Simulation summary

* single hole in the corundum polymorph of In2O3 subjected to −0.5% and −1% strains: VASP (tuned hybrid, single points) self-trapping energy 0.394 eV, hopping barrier 0.229 eV, optical depth 1.64 eV